First-principles data

Crystal  Symmetry  System  Method  Remark  Result
monoclinic ZrO₂  -  C-F pair (CO–FO)  r2SCAN meta-GGA  -  energy of the lowest-lying structure found with net charge -1 and pair distance 4.75 Å, referenced to the closest pair 0.31 eV; energy of the lowest-lying structure found with net charge -1 and pair distance 4.85 Å, referenced to the closest pair 0.36 eV
wurtzite ZnO  P63mc  Cl on O's site next to Cl on O's site  r2SCAN meta-GGA  -  energy of the lowest-lying structure found with net charge +2 and pair distance 4.56 Å, referenced to the closest pair -0.18 eV
wurtzite AlN  P6₃mc  O-S pair (ON–SN)  r2SCAN meta-GGA  -  energy of the lowest-lying structure found with net charge +2 and pair distance 4.37 Å, referenced to the closest pair -0.11 eV
monoclinic HfO2  P21/c  N on O's site next to Sr on Hf's site  r2SCAN meta-GGA  -  energy of the lowest-lying structure found with net charge -3 and pair distance 3.84 Å, referenced to the closest pair -0.43 eV; energy of the lowest-lying structure found with net charge -3 and pair distance 4.02 Å, referenced to the closest pair -0.40 eV; energy of the lowest-lying structure found with net charge -3 and pair distance 4.24 Å, referenced to the closest pair -0.40 eV; energy of the lowest-lying structure found with net charge -3 and pair distance 4.36 Å, referenced to the closest pair -0.43 eV; energy of the lowest-lying structure found with net charge -3 and pair distance 4.45 Å, referenced to the closest pair -0.38 eV; energy of the lowest-lying structure found with net charge -3 and pair distance 4.49 Å, referenced to the closest pair -0.17 eV
wurtzite GaN  P63mc  Li on Ga's site next to S on N's site  r2SCAN meta-GGA  -  energy of the lowest-lying structure found with net charge -1 and pair distance 3.23 Å, referenced to the closest pair 0.73 eV; energy of the lowest-lying structure found with net charge -1 and pair distance 3.73 Å, referenced to the closest pair 0.89 eV; energy of the lowest-lying structure found with net charge -1 and pair distance 3.74 Å, referenced to the closest pair 0.92 eV; energy of the lowest-lying structure found with net charge -1 and pair distance 4.54 Å, referenced to the closest pair 0.93 eV
alpha-Al2O3  R-3c  F on O's site next to Ti on Al's site  r2SCAN meta-GGA  -  energy of the lowest-lying structure found with net charge +2 and pair distance 3.22 Å, referenced to the closest pair -0.11 eV; energy of the lowest-lying structure found with net charge +2 and pair distance 3.43 Å, referenced to the closest pair -0.13 eV; energy of the lowest-lying structure found with net charge +2 and pair distance 3.56 Å, referenced to the closest pair -0.16 eV; energy of the lowest-lying structure found with net charge +2 and pair distance 3.86 Å, referenced to the closest pair -0.16 eV; energy of the lowest-lying structure found with net charge +2 and pair distance 4.16 Å, referenced to the closest pair -0.13 eV; energy of the lowest-lying structure found with net charge +2 and pair distance 4.33 Å, referenced to the closest pair -0.16 eV
diamond cubic Si  Fd-3m  P-Zn pair (PSi–ZnSi)  r2SCAN meta-GGA  -  energy of the lowest-lying structure found with net charge -1 and pair distance 3.85 Å, referenced to the closest pair 0.65 eV; energy of the lowest-lying structure found with net charge -1 and pair distance 4.52 Å, referenced to the closest pair 0.80 eV; energy of the lowest-lying structure found with net charge -1 and pair distance 5.45 Å, referenced to the closest pair 0.86 eV
MgO  Fm-3m  F on O's site next to Ti on Mg's site  r2SCAN meta-GGA  -  energy of the lowest-lying structure found with net charge +3 and pair distance 3.64 Å, referenced to the closest pair -0.52 eV; energy of the lowest-lying structure found with net charge +3 and pair distance 4.7 Å, referenced to the closest pair -0.56 eV
zinc-blende InP  -  Cd-Mg pair (CdIn–MgIn)  r2SCAN meta-GGA  -  energy of the lowest-lying structure found with net charge -2 and pair distance 5.91 Å, referenced to the closest pair -0.10 eV
β-Ga2O3  C2/m  N on O's site next to Sn on Ga's site  r2SCAN meta-GGA  -  energy of the lowest-lying structure found with net charge 0 and pair distance 3.64 Å, referenced to the closest pair 0.34 eV
anatase TiO₂  -  F-vacancy pair (FO–VO)  r2SCAN meta-GGA  -  energy of the lowest-lying structure found with net charge +3 and pair distance 3.73 Å, referenced to the closest pair -0.05 eV; energy of the lowest-lying structure found with net charge +3 and pair distance 3.78 Å, referenced to the closest pair -0.06 eV; energy of the lowest-lying structure found with net charge +3 and pair distance 4.51 Å, referenced to the closest pair -0.07 eV
4H-SiC  P6₃mc  Al-N pair (AlSi–NC)  r2SCAN meta-GGA  -  energy of the lowest-lying structure found with net charge 0 and pair distance 3.61 Å, referenced to the closest pair 0.67 eV
zinc-blende SiGe  F-43m  P on Ge's site next to a vacancy of Ge, an ordered alloy  r2SCAN meta-GGA  P_Ge–v_Ge(+1) can rearrange into a lower defect; P_Ge–v_Ge can rearrange into a lower defect  energy of the lowest-lying structure found with net charge +1 and pair distance 5.55 Å, referenced to the closest pair 0.11 eV